First-principles data

vdW-DF-cx gives Al1 Ir6 Zn5 (space group Immm) a density of states within about 0.4 eV of the Fermi level of 0.731 states/eV per atom.

r2SCAN predicts that MnCo3Ga2 (space group P-3m1) (+2.4% uniaxial strain along [1-100], other dimensions held) has a density of states within about 0.4 eV of the Fermi level of 0.635 states/eV per atom, a largest spin moment on one atom of 3.316 μB, an energy relative to the unstrained cell of 6.571 meV/atom and a uniaxial stress, positive in tension of 7.266 GPa.

LDA predicts that Fe3CoNi8 (space group Cmmm) has a density of states within about 0.4 eV of the Fermi level of 0.897 states/eV per atom, a spin polarisation near the Fermi level of -54.32 % and a largest spin moment on one atom of 2.719 μB.

r2SCAN predicts that Ag2 Ca2 Ga7 La1 (space group R-3m) (at the lattice parameters of Ca2LaAg2Al7) has a density of states within about 0.4 eV of the Fermi level of 0.356 states/eV per atom.

HSE06 predicts that Ba1 Nb1 O6 Pb1 Ti1 (space group I4/mmm) (at a pressure of 3 GPa) has a density of states within about 0.4 eV of the Fermi level of 0.181 states/eV per atom.

r2SCAN predicts that Fe1 O1 Pd1 Te1 (space group Pmmn) (↑↑ spin arrangement) has a density of states within about 0.4 eV of the Fermi level of 0.545 states/eV per atom, a spin polarisation near the Fermi level of -17.71 % and a largest spin moment on one atom of 3.467 μB.

PBEsol gives Pd2As (space group Cmc21) (-3.6% biaxial strain in the (001) plane, other dimensions held) a density of states within about 0.4 eV of the Fermi level of 0.311 states/eV per atom, an energy relative to the unstrained cell of 48.18 meV/atom and a mean in-plane stress, positive in tension of -15.70 GPa.

rMS-RPBEl predicts that Pd5Ni4 (space group Immm) (spins alternating (100) planes) has a density of states within about 0.4 eV of the Fermi level of 0.916 states/eV per atom and a largest spin moment on one atom of 0.984 μB.

r2SCAN gives Fe1 Mo6 Nb8 Ni1 (space group Fmmm) (at a pressure of 6 GPa) a density of states within about 0.4 eV of the Fermi level of 0.724 states/eV per atom.

r2SCAN+D3(BJ) predicts that As6 Ga2 Sb3 Sc1 (space group P3m1) has a density of states within about 0.4 eV of the Fermi level of 0.330 states/eV per atom.

r2SCAN predicts that Al1 K2 O6 Ta1 (space group P4/mmm) (P4/mmm atomic arrangement with 33% mixed pairs) (remark: doubtful) has a density of states within about 0.4 eV of the Fermi level of 0.607 states/eV per atom.

PBEsol+D3(BJ) predicts that Al1 Cu4 (space group P2_13) (+3% isotropic strain within the (001) plane) has a density of states within about 0.4 eV of the Fermi level of 0.286 states/eV per atom.